First-principles data

an O vacancy with 2 H atoms added near the interface between amorphous Al₂O₃ and β-Ga₂O₃(-201) (3.3 Å into the β-Ga2O3 from interface 1) was studied in TASK (remark: one site in one model; a metastable level in HSE06; the passivant doesn't stay bonded at the defect; the same calculation in HSE06 missed its lab check), where its ε(+4/+3) − E_VBM(β-Ga₂O₃) equals 3.25 eV.

the reaction SiH2Cl2* → SiHCl2* + H* on Co/Si-terminated CoSi(100) precovered with 4.3 PF3 per nm² (1.17 nm² cell) was studied in harmonic transition-state theory on rev-vdW-DF2 (remark: this method missed its lab check on clean surfaces' barriers), where its 200 °C forward rate constant, log10(k/s⁻¹) equals 11.7, its 300 °C forward rate constant, log10(k/s⁻¹) equals 12.0, its 400 °C forward rate constant, log10(k/s⁻¹) equals 12.1, its log10 of the reverse rate constant in s⁻¹ at 300 °C, per site at unit coverages equals 10.6 and its log10(s_r) at 300 °C, with s_r the reactive sticking coefficient without blocking by the layer equals 0.0.

single NO on free-standing 1L 1H-MoS₂ (one molecule) with one Mo and all six of its S neighbours missing was studied in rev-vdW-DF2 on r2SCAN+rVV10 geometries (remark: r2SCAN+rVV10 missed its lab check on the few such cases measured; the empty opening is metastable; one such state, which may not be the lowest), where its E(dissociated, chemisorbed) − E(free gas + sheet) equals -8.12 eV.

An O atom (bonded to 3 In and 1 Zn; 2.99 Å from the defect) at an O vacancy with one H 2.7 Å away (charge -1; as H on metal; the missing O was bonded to 1 In, 1 Ga and 1 Zn; the metals nearest to the vacant site are Ga at 1.6 Å, Zn at 1.7 Å, In at 2.3 Å, Zn at 3.2 Å and Zn at 3.7 Å) in amorphous oxide with a metal composition of In:Ga:Zn = 5:1:6 was studied in DFT-r2SCAN (remark: not checked against measurements; a learned potential made the glass; it may ionize in a larger cell; metals trap two of the electrons, and in HSE06 such forms are almost never as stable as charge +1; without the cell's charged background, about 0.2 eV higher per unit of positive charge; with the core hole its sign may differ), where its initial-state O 1s core-level shift (CLS) from the mean O binding energy in the defect-free film equals -0.55 eV and its ΔE_B(O 1s, initial state) with respect to the same site in the defect-free cell equals -0.10 eV.

the reaction Cu(hfac)(cod)* → Cu(cyclo[CH2CH2CHCHCH2CHCHCH])(hfac)* + H* on Al-terminated θ-CuAl2(001) precovered with 21.9 Cu per nm² (1.83 nm² cell, cod: 1,5-cyclooctadiene, hfac: hexafluoroacetylacetonate) was studied in rev-vdW-DF2 (remark: this method missed its lab check on clean surfaces' barriers; the barrier may be far too high, as the path may not begin at the reactant's lowest pose; counts from the reactant's rearranged layer; the top may be too high, as its layer is in a higher form than the reactant's; the layer is metastable), where its transition-state energy referenced to the vapor-phase reactant equals -1.03 eV.

Within B2GP-PLYP-D3(BJ)//ωB97X-D3(BJ), the gas-phase dissociative ionization e⁻ + LaCl3(thf) → LaCl3⁺ + THF + 2 e⁻ (thf: tetrahydrofuran) (remark: not checked against measurements) is found to have a thermodynamic energy threshold E_thr at 0 K of 11.60 eV.

Within DFT-HSE06, the lithium–sulfur complex (LiAl–SN) in wurtzite AlN (P6₃mc, hexagonal) (charge +1, spin 1, about Cs symmetry, nucleus: N with 4 Al at 1.88 to 1.90 Å, 2.91 Å from the atom with the most spin, mean of 2 alike) is found to have a ¹⁴N principal hyperfine coupling constant (smallest in magnitude) of 0.20 MHz, a ¹⁴N principal hyperfine coupling constant (middle by magnitude) of 0.21 MHz, an A(¹⁴N) principal value (largest in magnitude) of 3.88 MHz and a core-polarization correction to the ¹⁴N Fermi-contact hyperfine coupling of -1.12 MHz.

the H-decorated V_O near the interface between the (100) face of orthorhombic Hf₀.₅Zr₀.₅O₂ and amorphous SiO₂ (5.7 Å into the amorphous SiO2 from interface 1) was studied in TASK (remark: one site in one model; one charge is only metastable; the passivant doesn't stay bonded at the defect; its depth differs with its charge; the same calculation in HSE06 missed its lab check), where its ε(+2/+1) above the valence band of orthorhombic-phase Hf₀.₅Zr₀.₅O₂ equals -0.07 eV.

a shorted capacitor of polar (Pca21) HfO2 (001) between W(110) electrodes (8 cation planes thick, bcc W strained to fit the film, abrupt single-domain model, polarization counted from cubic fluorite, with 1/2 O removed for each outermost cation at its top interface, polarized away from the top interface) was studied in RPBE on r2SCAN+rVV10 geometries (remark: not checked against measurements; includes any change in the interface's reconstruction), where its ΔE vs. stoichiometric interface (ref. O₂, 0 K, no correction) equals 3.56 eV per O removed.

An O atom (bonded to 3 In and 1 Zn; 3.66 Å from the defect) at an O vacancy with one H 2.1 Å away (charge -1; as H on metal; the missing O was bonded to 2 In and 1 Ga; the metals nearest to the vacant site are Ga at 1.5 Å, In at 1.7 Å, In at 2.3 Å, Ga at 3.8 Å and In at 3.9 Å) in amorphous oxide with a metal composition of In:Ga:Zn = 2:1:1 was studied in DFT-r2SCAN (remark: such values missed their lab check; a learned potential made the glass; metals trap two of the electrons, and in HSE06 such forms are almost never as stable as charge +1; the sign means little, as η is near 1), where its ¹⁷O NMR quadrupolar coupling parameter C_Q equals -2.97 MHz and its asymmetry η_Q of the quadrupole coupling tensor equals 0.97.

Within HSE06 on r2SCAN+rVV10 geometries, Li/Si co-doped rocksalt GaN with 4.17% Li and 8.33% Si on the cation sites (stress-free, one quasi-random Ga42Si4Li2N48 cell) (remark: this method missed its lab check) is found to have a calculated band-gap energy (counting any defect levels) of 2.01 eV.

Within r2SCAN on r2SCAN+rVV10 geometries, a surface O atom (bonded to 2 Ti, and to Ti of the adsorbate; 1.0 Å below the adsorbate-free surface's top heavy atom) beside the adsorbed product of the step O-H* + TiCl4 → O-TiCl3* + HCl on hydroxylated anatase TiO₂ (001) facet with 4.7 singly coordinated OH groups per nm² (coverage 0.78 per nm²) (remark: the real surface's full reconstruction is left out; the product may have lower forms) is found to have a ground-state partial charge on O from Bader analysis of -1.17 e and a Bader charge of O with the core hole (hole charge included) of -0.76 e.

Within optB86b-vdW on r2SCAN geometries, vacancy-mediated silver diffusion in Ni₂Al₃ (P-3m1, trigonal) (on Al's site, paired with a vacancy of Al, rich limits set by the pure elements or spontaneous vacancies, ignoring other compounds) (remark: the same calculation in r2SCAN missed its lab check; an upper bound; diffusion in real samples may be far faster) is found to have an activation energy for diffusion including vacancy formation in the nickel-rich limit of 2.55 eV and an activation energy for diffusion including vacancy formation in the aluminum-rich limit of 3.58 eV.

Within r2SCAN+rVV10, polar orthorhombic (Pca21) Hf0.5Zr0.5O2 with Ti on 12.5% of the cation sites ((001) film at -2% biaxial strain, one quasi-random Hf14Zr14Ti4O64 cell, uniform polarization reversal through the tetragonal structure) is found to have an average relative displacement of anions and cations on polarization reversal of 0.613 Å and an average dynamical charge per anion along the switching path of -2.04 e.

An In atom (bonded to 6 O and 1 H; to 6 O without the defect; 2.43 Å from the defect) at an O vacancy holding one H (charge -1; as H on metal; the missing O was bonded to 2 In and 1 Ga; nearest metals In at 1.6 Å, Ga at 1.8 Å, In at 2.2 Å, In at 3.5 Å and In at 3.5 Å) in amorphous In-Ga-O with In:Ga = 2:1 was studied in DFT-r2SCAN (remark: not checked against measurements; a learned potential made the glass; it may ionize in a larger cell; metals trap two of the electrons, and in HSE06 such forms are almost never as stable as charge +1; without the cell's charged background, about 0.2 eV higher per unit of positive charge; with the core hole its sign may differ), where its initial-state In 1s core-level shift (CLS) from the mean In binding energy in the defect-free film equals -0.09 eV and its ΔE_B(In 1s, initial state) with respect to the same site in the defect-free cell equals 0.11 eV.

SnS₂ (P-3m1, trigonal) (1T polytype, in tension along [10-10], other stresses relaxed) was studied in rev-vdW-DF2, where its tensile Cauchy stress σ at a strain of 1% equals 1.06 GPa, its tensile Cauchy stress σ at a strain of 2.5% equals 2.57 GPa, its tensile Cauchy stress σ at a strain of 5% equals 4.78 GPa, its tensile Cauchy stress σ at a strain of 7.5% equals 6.63 GPa, its tensile Cauchy stress σ at a strain of 10% equals 8.06 GPa and its tensile Cauchy stress σ at a strain of 12.5% equals 9.06 GPa.

Within optB88-vdW on rev-vdW-DF2 geometries, an ordered monolayer of the amine C8H19N (R-NH2 → RNH2*, R = octyl) on bare Al(111) substrate (remark: this kind of calculation missed its lab check) is found to have a grafting density σ with minimum energy per molecule (σ = 3.63, 4.15 or 4.84) of 3.63 molecules/nm².

Within DFT-r2SCAN, an In atom (bonded to 4 O and 1 H; to 5 O without the defect; 2.17 Å from the defect) at interstitial H (charge -1; as H on metal; nearest metals Zn at 1.7 Å, In at 2.2 Å, In at 2.4 Å, Zn at 3.1 Å and In at 3.1 Å) in amorphous In-Zn-O with In:Zn = 5:1 (remark: such values missed their lab check, which had only other elements; a learned potential made the glass; usually not the lowest form at this charge; includes a lasting rearrangement of the glass) is found to have a ¹¹⁵In quadrupolar coupling constant C_Q of 191 MHz and an asymmetry η_Q of the quadrupole coupling tensor of 0.64.

B3-type ZnO:Sc with cation-site occupancies of 8.33% Sc and 4.17% compensating vacancies (stress-free, one quasi-random Zn42Sc4O48 cell) was studied in r2SCAN+rVV10, where its ECN of Sc equals 4.1, its mean bond length at Sc sites equals 2.011 Å, its ECN of Zn equals 4.0, its mean bond length at Zn sites equals 1.964 Å, its ECN of O equals 3.8 and its mean bond length at O sites equals 1.967 Å.

Within r2SCAN molecular dynamics, the recoil ejection of SiCl from the surface of Si(100)-(2×1), with one Cl on each dimer atom (kick 25° from the outward normal at a random open azimuth to the group SiCl as a whole, which has 3 Si-Si bonds to the surface and whose Si lies 1.94 Å below the highest atom, 1.18 nm² cell at 0 K, one trajectory after a recoil of 9.442 eV) is found to have a normal kinetic energy of SiCl at 145.93 fs of 0.71 eV, a normal kinetic energy of SiCl at 179.79 fs of 0.63 eV, a normal kinetic energy of SiCl at 214.77 fs of 0.60 eV, a normal kinetic energy of SiCl at 253.08 fs of 0.58 eV and a normal kinetic energy of SiCl at 292.35 fs of 0.55 eV.

TiO₂ in the rutile structure with Ti partially replaced by Nd and Ta (1 and 1, respectively, in 16 formula units) (lowest arrangement found, stress-free, space group Cm, the ideal rutile cell's axes a ≤ b) was studied in DFT-PBEsol (remark: the same calculation in r2SCAN+rVV10 missed its lab check; the rutile cell is partly reconstructed; the rutile cell can't hold a distortion that may lower it; the cell is polar, so this may be a frozen ferroelectric's response; undoped rutile TiO2 comes out much too soft), where its soft-mode frequency ω_s in the a direction equals 81 cm⁻¹, its soft-mode frequency along the b axis equals 81 cm⁻¹, its soft-mode wavenumber along c equals 60 cm⁻¹, its soft-mode dielectric strength normalised to the sum over all polar phonons (E ∥ a) equals 0.38, its fractional soft-mode contribution to ε_ion along b equals 0.38 and its soft-mode fraction of the ionic dielectric tensor component ε_ion,cc equals 0.44.

Within DFT-r2SCAN, a Ga atom (neighbours O at 1.87, 1.92, 1.96 and 2.08 Å; H at 1.61 Å; nearest metal Zn at 2.86 Å; 1.61 Å from the defect) at an O vacancy with one H 2.5 Å away (charge -1; as H on metal; the missing O was bonded to 2 Ga and 2 Zn; the metals nearest to the vacant site are Zn at 1.6 Å, Ga at 2.1 Å, Ga at 2.2 Å, Zn at 2.4 Å and Ga at 3.6 Å) in amorphous Ga-Zn-O with Ga:Zn = 2:1 (remark: such values missed their lab check; a learned potential made the glass; metals trap two of the electrons) is found to have a ⁷¹Ga C_Q of -21.5 MHz and an asymmetry η_Q of the quadrupole coupling tensor of 0.76.

Within RPBE//r2SCAN+rVV10, HCl-treated amorphous InGaZnO₄ (bare before treatment, 6.0 HCl/nm² adsorbed) (1.16 nm² cell) (remark: a rebuilt layer, which a real surface needn't reach; one patch of a glass that a learned potential made) is found to have a vacuum level offset between the modified and unmodified surfaces (modified minus unmodified), referenced to the bulk-like region of the slab of 0.46 eV.

Within PBEsol on rescaled r2SCAN geometries, B bound to the C vacancy in Ti₂CN (I4₁/amd, tetragonal) (remark: not checked against measurements; the lone vacancy reconstructs, with one N atom moved from its own site to a site of C) is found to have a common logarithm of the vacancy content per matrix atom that puts half of the B in B–vacancy complexes at 100 °C of -43.3, a common logarithm of the vacancy content per matrix atom that puts half of the B in B–vacancy complexes at 400 °C of -23.7 and a common logarithm of the vacancy content per matrix atom that puts half of the B in B–vacancy complexes at 800 °C of -14.6.